| crystal | symmetry | system | theory | result |
|---|---|---|---|---|
| CaCd₂ZnO₄ | Cm, #8 | - | PBE | electron effective mass 0.17 m_0 |
| Ba₃ZrTi₂O₉ | P4mm, #99 | +0.5% uniaxial strain along [001] | r²SCAN | calculated band-gap energy 2.2 eV |
| B₄N₃P | P4̄3m, #215 | - | PET-OMAD-S (machine-learned potential) | lowest zone-center optical phonon frequency (negative if imaginary) 467.5 1/cm |
| Ge3Si7 | R3m | +0.8% biaxial strain in the (010) plane | PBEsol | V/N 21 Å3/atom |